DFT results

Sc4N2Te3 in Pnma | r2SCAN | theoretical largest energy gap near the Fermi level 1.284 eV | theoretical energy gap between occupied and unoccupied states 1.284 eV
L10 PtFe, Sn replacing Fe (SnFe), 1 in 16 | r2SCAN | DOS within ~0.4 eV of EF 0.577 states/eV per atom | spin polarisation near the Fermi level -54.32 % | net spin magnetisation per cell 53.45 μ_B | maximum spin magnetic moment on a single atom 3.317 μ_B
AuRhSr₃Ba in Pmm2, orthorhombic | PBEsol | formation energy per atom -0.31 eV atom⁻¹
Ru₂BaGe₂(010) slab in Fddd, orthorhombic, 7.9 Å film | PBEsol | work function Φ 3.85 eV
Ga₂GeBi(110) slab in I4̄2d, tetragonal, 8.5 Å film | HISS | DOS within ~0.2 eV of EF 0.086 states/eV per atom
LiRuBi2O6 in R3, neutral Bi vacancy (site 1 of 2), 30-atom cell, from the pure elements | vdW-DF-cx (remark: not the ground state; doubtful: it includes the strain energy of another functional's geometry) | E_form 4.09 eV
BaKSb(110) slab in F4̄3m, cubic, 11.5 Å film | LAK | electron affinity 2.16 eV
Al₂Ca₆O in C2/m, monoclinic, N replacing O (NO), 1 in 4 | r2SCAN | unit cell dimension a 11.97 Å | unit cell dimension b 7.082 Å | c 7.110 Å | doped-site bond distance d_avg, averaged over the 6 nearest neighbours 2.375 Å | volume change per atom 0.828 %